Calculated properties

* In6Al2O in Fm-3m, no. 225, at the lattice parameters of Sc6Al2O: PBEsol shear modulus (Hill average) 15.06 GPa, Young's modulus (Hill average) 43.25 GPa, elastic constant C11 124.7 GPa, elastic constant C12 106.2 GPa, elastic constant C44 20.83 GPa, Poisson's ratio (Hill average) 0.436
* Sc4Ag2CuAl in R-3m, no. 166: HSE03 (remark: doubtful: differences from other cells or methods may come from unequal k-meshes, smearings or other settings) shear modulus (Hill average) 39.93 GPa, Young's modulus (Hill average) 103.4 GPa, elastic constant C11 147.0 GPa, elastic constant C12 61.77 GPa, elastic constant C13 43.75 GPa, elastic constant C33 162.2 GPa
* LiHg2AlSe4 in I-4, no. 82: SevenNet-l3i5 (machine-learned potential) shear modulus (Hill average) 13.61 GPa, Young's modulus (Hill average) 36.24 GPa, elastic constant C11 47.09 GPa, elastic constant C12 30.51 GPa, elastic constant C13 29.55 GPa, elastic constant C33 48.93 GPa
* CsTaCl3 in P6_3/mmc, no. 194: MACE-MPA-0 (machine-learned potential) shear modulus (Hill average) 9.35 GPa, Young's modulus (Hill average) 23.91 GPa, elastic constant C11 20.47 GPa, elastic constant C12 9.84 GPa, elastic constant C13 13.42 GPa, elastic constant C33 74.19 GPa